Computed values

cubic ScN(100) grown on tetragonal CuAlS$_{2}$(101) | r2SCAN+rVV10 | interface separation energy 0.837 J m-2 | shortest film–substrate distance 1.93 Å | interfacial dipole energy -1.11 eV
Fm-3m Cu(111) on P21/c GeS2(001) | r2SCAN+rVV10 with HSE06 band edges (remark: this method failed a lab check: a barrier's change between two metals on one substrate) | Schottky barrier height for electrons 1.45 eV | Schottky barrier height for holes 2.00 eV
Pt3Nb on amorphous ZrO2 | r2SCAN meta-GGA (remark: a learned potential made the glass) | vacuum work function of the separated metal slab 4.68 eV | unrelaxed work of separation 2.22 J m-2
amorphous Si0.7Ta0.3O1.84N0.2 on 4H-SiC | r2SCAN meta-GGA (remark: a learned potential made the glass) | density of the insulating layer 3.90 g/cm3 | relative permittivity of the insulating film at optical frequencies 2.78
1L-TiNBr/1L-MoS$_{2}$ | HSE06 with r2SCAN's spin-orbit shift | calculated energy gap of the bottom layer 2.07 eV | calculated energy gap of the top layer 1.60 eV
B2 TmTl(100)/orthorhombic SrHfO$_{3}$(010) contact | r2SCAN+rVV10 with HSE06 band edges (remark: this method failed a lab check: a barrier's change between two metals on one substrate; 4f levels left out) | Schottky barrier height for electrons 0.729 eV | Schottky barrier height for holes 5.01 eV
Fm-3m ThN(111) on Fddd TiSi2(001) | r2SCAN+rVV10 | interface separation energy 3.11 J m-2 | shortest film–substrate distance 2.86 Å | work function difference (film minus the substrate) 0.0997 eV
AlTi$_{4}$N$_{3}$ MAX phase | r2SCAN meta-GGA | magnetic moment 0.00 μ_B/atom
film of Ga(010) on KCl(001) | r2SCAN+rVV10 with HSE06 band edges | Schottky barrier height for electrons 3.73 eV
Sc$_{3}$AlO$_{6}$ (R3) | evGW0 from r2SCAN | lowest direct quasiparticle bandgap at the evGW₀ level 7.79 eV
film of NiAl(110) on AlF$_{3}$(10$\bar{1}$0) | r2SCAN+rVV10 (remark: this method failed a lab check: a work of adhesion's change between two substrates) | work of interfacial separation per unit area 0.190 J m-2 | work of adhesion (limited to the metal's work of cohesion) 0.188 J m-2 | equilibrium wetting angle θ$_{eq}$ 155 deg
BaAs$_{2}$P (C2/m) | HSE06 hybrid DFT | assured valence-band density of states effective mass at the HSE06 level 1.05 mₑ
film of Cd(0001) on BeAl$_{2}$O$_{4}$(100) | r2SCAN+rVV10 | equilibrium interfacial distance d$_{0}$ 2.07 Å
Fm-3m Au(111) on Fm-3m Rb2Se(111) | r2SCAN+rVV10 with HSE06 band edges (remark: this method failed a lab check: a barrier's change between two metals on one substrate) | Schottky barrier height for electrons 2.24 eV | Schottky barrier height for holes 0.393 eV
a-SiO$_{2}$/a-HfO$_{2}$ (oxide layer: 50% Ba + 50% W) | r2SCAN meta-GGA (remark: a learned potential made the glass) | increase in total thickness (Δd) 3.69 Å | ΔE per cation vs. crystalline oxide -1.15 eV
interface of Sn$_{0.0625}$Ge$_{0.9375}$ with GaAs (substrate: Ge(110)) | HSE06 + spin-orbit coupling (remark: this method failed a lab check: barrier for electrons) | conduction band discontinuity ΔE$_{c}$ (positive if higher in the second layer) 0.0967 eV
orthorhombic RbO(001) grown on orthorhombic CaZrO$_{3}$(010), lattice match 2 | r2SCAN+rVV10 | interface separation energy 0.197 J m-2 | shortest film–substrate distance 3.08 Å | interfacial dipole energy -0.119 eV
P-AuBr(001) grown on hexagonal MoS$_{2}$(0001) | r2SCAN+rVV10 | interface separation energy 0.236 J m-2 | shortest film–substrate distance 3.30 Å | interfacial dipole energy -0.0493 eV
cubic Laves phase HfMo$_{2}$(110)/hexagonal NaO(10$\bar{1}$0) contact | r2SCAN+rVV10 with HSE06 band edges (remark: this method failed a lab check: a barrier's change between two metals on one substrate) | Schottky barrier height for electrons 2.05 eV | Schottky barrier height for holes 1.93 eV
hexagonal WS$_{2}$(0001) grown on cubic InAs(111)A | r2SCAN+rVV10 | interface separation energy 0.341 J m-2 | shortest film–substrate distance 3.27 Å | interfacial dipole energy 0.122 eV
cubic ZrRu(110) grown on tetragonal Zr$_{2}$Ni(110), lattice match 4 | r2SCAN+rVV10 | interface separation energy 3.86 J m-2 | shortest film–substrate distance 2.66 Å | work function difference (film minus the substrate) 0.792 eV
face-centered cubic Pt(100) grown on orthorhombic TiP$_{2}$S$_{6}$(100), lattice match 2 | r2SCAN+rVV10 (remark: this method failed a lab check: work of separation) | interface separation energy 1.96 J m-2
cubic TiIr$_{3}$(100) grown on face-centered cubic Au(111), lattice match 2 | r2SCAN+rVV10 | interface separation energy 3.97 J m-2 | shortest film–substrate distance 2.75 Å | work function difference (film minus the substrate) -0.108 eV
Ti$_{3}$Si/a-Al$_{2}$O$_{3}$ interface | r2SCAN with HSE06 band edges (remark: a learned potential made the glass; doubtful) | Schottky barrier height for holes 4.71 eV
interface of Ge$_{0.59375}$Si$_{0.40625}$ with Ge$_{0.21875}$Si$_{0.78125}$ (substrate: Si$_{0.5}$Ge$_{0.5}$(001)) | HSE06 + spin-orbit coupling | conduction band discontinuity ΔE$_{c}$ (positive if higher in the second layer) -0.345 eV | valence band discontinuity ΔE$_{v}$ (positive if higher in the first layer) 0.260 eV | calculated energy gap of the first layer 0.955 eV | calculated energy gap of the second layer 0.870 eV
Pca21 PtGeSe(010) on Pm-3m BaSnO3(100) | r2SCAN+rVV10 with HSE06 band edges | valence band discontinuity ΔE$_{v}$ (positive if higher in the film) 0.284 eV | conduction band discontinuity ΔE$_{c}$ (positive if higher in the film) -1.40 eV
orthorhombic SrH$_{2}$(011) grown on tetragonal CuInS$_{2}$(101) | r2SCAN+rVV10 | interface separation energy 1.16 J m-2 | shortest film–substrate distance 1.63 Å | interfacial dipole energy -1.39 eV
cubic CaS(100) with a cubic SiGe(110) overlayer, lattice match 2 | r2SCAN+rVV10 with HSE06 band edges | valence band discontinuity ΔE$_{v}$ (positive if higher in the film) 2.39 eV | conduction band discontinuity ΔE$_{c}$ (positive if higher in the film) 0.00611 eV
Cr(110) on TaN-ended TaN(10−11) (tungsten carbide structure) | r2SCAN+rVV10 | work of interfacial separation per unit area 4.12 J m-2 | work of adhesion (limited to the metal's work of cohesion) 4.12 J m-2 | equilibrium wetting angle θ$_{eq}$ 71.6 deg | equilibrium interfacial distance d$_{0}$ 1.95 Å
interface of Sn$_{0.125}$Si$_{0.875}$ with Ge$_{0.71875}$Si$_{0.28125}$ (substrate: Ge(001)) | HSE06 + spin-orbit coupling | conduction band discontinuity ΔE$_{c}$ (positive if higher in the second layer) 0.374 eV | calculated energy gap of the second layer 0.774 eV
Fm-3m Co2MnSi(110) on Fm-3m NaCl(110) | r2SCAN+rVV10 | shortest film–substrate distance 2.53 Å | interfacial dipole energy 1.60 eV
tetragonal Fe$_{2}$B(211)/cubic AlP(110) contact | r2SCAN+rVV10 with HSE06 band edges (remark: this method failed a lab check: a barrier's change between two metals on one substrate) | Schottky barrier height for electrons 0.507 eV | Schottky barrier height for holes 1.76 eV